Calculated properties

1. rhombohedral Ba4ThO6 (R-3c, rhombohedral): DFT (r2SCAN) bulk modulus 67 GPa
2. monoclinic Ca2RhSi2 (C2/m, monoclinic): DFT (r2SCAN) bulk modulus 68 GPa
3. ordoñezite (ZnSb2O6): r²SCAN+rVV10 bulk modulus 202 GPa
4. tetragonal YPd4Al8 (I4/mmm, tetragonal): r²SCAN+rVV10 bulk modulus 136 GPa
5. orthorhombic Y3GeSe2 (Immm, orthorhombic): r²SCAN+rVV10 bulk modulus 79 GPa
6. rhombohedral MnAl15Sb12As4 (R3m, rhombohedral): r²SCAN+rVV10 bulk modulus 60 GPa
7. orthorhombic LaTiBi3 (Pbcm, orthorhombic): r²SCAN+rVV10 bulk modulus 62 GPa
8. Cd5ZnO6 (C2/m): DFT (r2SCAN) bulk modulus 152 GPa
9. orthorhombic Ca3PdGe3 (Cmcm, orthorhombic): r²SCAN+rVV10 bulk modulus 66 GPa
10. tetragonal Ba16MnHf7O32 (P4/mmm, tetragonal): DFT (r2SCAN) bulk modulus 118 GPa
11. orthorhombic HfAu2 (Immm, orthorhombic): DFT (r2SCAN) bulk modulus 170 GPa
12. Hf2Mn3Si (P63/mmc): DFT (r2SCAN) bulk modulus 113 GPa
13. rhombohedral Sc2GeS (R-3m, rhombohedral): r²SCAN+rVV10 bulk modulus 88 GPa
14. tetragonal Ti4ZnGe7 (I-4m2, tetragonal): DFT (LDA) bulk modulus 130 GPa
15. rhombohedral Hf2V2C3 (R-3m, rhombohedral): DFT (r2SCAN) bulk modulus 226 GPa
16. orthorhombic RbNa2P (Pmmn, orthorhombic): r²SCAN+rVV10 bulk modulus 17 GPa